Simulation summary

At the r²SCAN+rVV10 level, Rb$_{2}$CaInBr$_{5}$ (Cmc2$_{1}$) shows an E_above_hull of 68 meV/atom, a cohesive energy of the solid of 3.32 eV/atom and a theoretical density of 3.65 g/cm^3. At the HSE06 level, vanadium(III) fluoride (P2$_{1}$/c) shows a max. abs. magnetic moment per V atom (within atomic spheres) of 1.53 μ_B. According to r²SCAN, Y$_{2}$Cu$_{4}$AlGe$_{3}$ (P-4m2) has a plasma frequency ω$_{p}$ of 4.46 eV, an rms Fermi velocity ⟨v_F²⟩^(1/2) of 6.45 ×10⁵ m/s, a ρ$_{0λ}$ product of 16.8 ×10⁻¹⁶ Ω m², a lowest Drude plasma frequency of 3.87 eV, an ω$_{p}$,max of 4.73 eV and a resistivity scaling figure of merit ρλ for the best axis of 15.1 ×10⁻¹⁶ Ω m². According to r²SCAN, Sr(AsF6)(BF4) (Pnma) has a magnitude of the B quadrupole coupling constant of 0.050 MHz, a highest ν$_{NQR}$(B) of 0.026 MHz, a V$_{zz}$(As) of -3.45 ×10²¹ V/m², an asymmetry parameter η of the As EFG tensor of 0.02, a magnitude of the As quadrupole coupling constant of 25.9 MHz and a highest ν$_{NQR}$(As) of 13.0 MHz. According to r²SCAN, TaWMn4 (P-3m1) has a V$_{zz}$(Ta) of -9.87 ×10²¹ V/m², an asymmetry parameter η of the Ta EFG tensor of 0.98, a magnitude of the Ta quadrupole coupling constant of 757 MHz, a highest ν$_{NQR}$(Ta) of 145 MHz, a V$_{zz}$(W) of 9.70 ×10²¹ V/m² and an asymmetry parameter η of the W EFG tensor of 0.66. According to r²SCAN, CaCu2Sn (P63/mmc) has a plasma frequency ω$_{p}$ of 5.19 eV, an rms Fermi velocity ⟨v_F²⟩^(1/2) of 7.91 ×10⁵ m/s, a ρ$_{0λ}$ product of 15.6 ×10⁻¹⁶ Ω m², a lowest Drude plasma frequency of 3.04 eV, an ω$_{p}$,max of 5.98 eV and a resistivity scaling figure of merit ρλ for the best axis of 12.4 ×10⁻¹⁶ Ω m². At the r²SCAN level, BaIr6Ga12 (R-3m) shows an average Bader volume of Ba of 26.7 Å^3, an average Bader volume of Ir of 22.2 Å^3 and an average Bader volume of Ga of 14.0 Å^3. According to r²SCAN, ScHf$_{2}$Rh$_{5}$ (Pbam) has an average Bader volume of Sc of 9.4 Å^3, an average Bader volume of Hf of 12.5 Å^3 and an average Bader volume of Rh of 18.5 Å^3.